First-principles data

1. L21 CrFe2Al: PET-OMat-S (machine-learned potential) Hill shear modulus 106.7 GPa, Hill Young's modulus EH 270.3 GPa, isotropic Poisson ratio (VRH) 0.267, vL (polycrystal) 6.930 km/s, transverse wave speed cT in a polycrystalline solid 3.908 km/s, Debye characteristic temperature from elastic data 576.2 K